Computed values

Crystal & Symmetry & Method & Magnetic moment [μB per atom] \\
\hline
CoPd2Pt8 & No. 12 & DFT-r2SCAN & 0.43 \\